## monoclinic W<sub>2</sub>CuYO<sub>8</sub> (P2/c, #13)
r2SCAN results
E<sub>form</sub>: -2.47 eV/atom